Simulation summary

When Vac_N–H_i in wurtzite AlN (charge -1, spin 1/2, about C1 symmetry, nucleus: N with 4 Al at 1.87 to 1.90 Å, 1.9 Å from the atom with the most spin) is calculated with r2SCAN on HSE06 geometries (remark: in a test radical the isotropic part was over 25% off the all-electron value), the ¹⁴N isotropic hyperfine coupling constant is 27.9 MHz and the axial part b of the ¹⁴N hyperfine interaction (A∥ = a_iso + 2b) is 2.66 MHz.
When an O atom (of a hydroxyl; neighbours Ga at 1.89 Å (which has 3 O), In at 2.16 Å (7 O); H at 0.980 Å; 0.98 Å from the defect) at an O vacancy holding two H (charge +2; as one H on metal and a hydroxyl; the missing O was bonded to 1 In and 2 Ga; nearest metals Ga at 1.6 Å, In at 2.1 Å, Ga at 2.7 Å, Ga at 3.0 Å and In at 3.2 Å) in indium gallium oxide (amorphous, 1 In per 1 Ga) is calculated with LAK ΔSCF on r2SCAN geometries (remark: a learned potential made the glass; without the cell's charged background, about 0.2 eV higher per unit of positive charge), the O 1s core-level binding energy shift relative to the O average in the defect-free film is 1.75 eV.
We ran PBEsol + Landauer transport on C at the Σ13 (431) symmetric tilt boundary with a [-111] tilt axis in bcc molybdenum (interstitial dopant, areal concentration 3.95×10¹⁸ m⁻²) (remark: the same calculation in r2SCAN missed its lab check on pure metals' clean boundaries; the solute changed the boundary's structure; may not be converged) and found that its impurity-induced excess boundary resistance (resistance × area) is 0.035 fΩ m², its Sharvin-corrected specific resistance is 0.806 fΩ m², its average reflection probability R is 49.7 % and its specific Landauer conductance (per unit area) is 0.6163 ×10¹⁵ S/m².
We ran transition-state theory on rev-vdW-DF2//r2SCAN+rVV10 on the reaction nPrCOOH → C4H7O2* + H* (by C-H scission; nPrCOOH = butanoic acid) on pristine W(110) (supercell area 1.13 nm², p_gas = 10 Pa) (remark: this method missed its lab check on sticking probabilities; the adsorbed molecule has a nearly broken bond) and found that its Arrhenius activation energy of the surface reaction starting from the adsorbed state at 250 °C is 0.49 eV and its log10(k/s⁻¹) from the adsorbed state at 250 °C is 8.7.
When a Ni_Al center in tetragonal Al2Cu (space group I4/mcm) (element-rich limits at μ_i = μ_i(pure element) or where a vacancy formation energy reaches zero, other compounds neglected) is calculated with RPBE on r2SCAN geometries (remark: not checked against measurements), the dissolution energy of Ni from bulk Ni (Cu-rich) is 0.03 eV and the dissolution energy of Ni from bulk Ni (Al-rich) is 0.26 eV.
We ran rev-vdW-DF2 on SiOH adspecies on the Si termination of Mo3Si(110) and found that its net atoms-in-molecules (AIM) charge of the adsorbate is -0.10 e, its work function shift on adsorption at 1 adsorbate per 1.35 nm² is -0.10 eV and its highest harmonic wavenumber of the adsorbate is 3697 1/cm.
We ran RPBE ΔSCF on r2SCAN+rVV10 geometries on a C atom (bonded to 3 H and C; C-C 1.53 Å) of intact adsorbed SiMe3(NEt2) on Ru(0001), with a quarter layer of O in hcp hollows (2×2) (coverage 0.99 per nm²) (remark: its lab check passed, but had no case like this) and found that its C 1s binding energy (referenced to the Fermi level, calibrated to one measured line) is 284.23 eV.
We ran DLPNO-CCSD(T)/CBS//B3LYP-D4 plus ωB97M-V/SMD solvation on the aqueous oxidation of the Si-H bond of SiH3-H by peracetic acid (3 further explicit waters, etchant at 1 mol/L, one-step oxidation) (remark: this method missed its lab check; the change with temperature is unreliable) and found that its decadic logarithm of the Eyring–Polanyi rate per bond in s⁻¹ at 80 °C with etchant at 1 mol dm⁻³ is -8.4.